Simulation summary

LuScTe (P4/nmm, tetragonal) by DFT-HSE06 (remark: doubtful: it includes the strain energy of another functional's geometry) => formation energy from the elements -0.9 eV atom⁻¹